{"compound": "TaN", "space_group": "Fm-3m, cubic", "system": "randomly distributed Ta vacancies, 2.9 per 100 lattice sites, or 6% of the Ta sites", "method": "DFT (PBEsol)", "remark": "the perfect host distorts too", "minimum Ta–Ta nearest-neighbor distance [Å]": 2.76, "shortest Ta–N distance [Å]": 1.97, "minimum N–N nearest-neighbor distance [Å]": 2.76}
{"compound": "corundum (Al2O3)", "system": "Sb(Al), charge -2, Sb relaxed off the site", "method": "hybrid DFT (HSE06)", "minimum principal value of the onsite force-constant tensor Φ_ii of the antimony atom [eV/Å²]": 16.9, "on-site force constant of Sb along the intermediate principal axis [eV/Å²]": 27.6, "maximum principal value of the onsite force-constant tensor Φ_ii of the antimony atom [eV/Å²]": 27.6}
{"compound": "perovskite SrTiO3/BaZrO3 (001) superlattice", "system": "1 and 1 cation planes in turn, stress-free", "method": "HSE06 on r2SCAN+rVV10 geometries", "remark": "not checked against measurements", "total energy relative to the perovskite end members (0.5 SrTiO3 + 0.5 BaZrO3) [meV per formula unit]": 140.4}
{"compound": "formation of Al(CH3CH(CH2)CH3)* and Cl* from Al(CH3CH(CH2)CH3)Cl* on the Al3Sc(111) surface terminated by aluminum and scandium", "method": "rev-vdW-DF2", "remark": "this method missed its lab check", "energy barrier for the surface reaction from the adsorbed initial state [eV]": 0.19}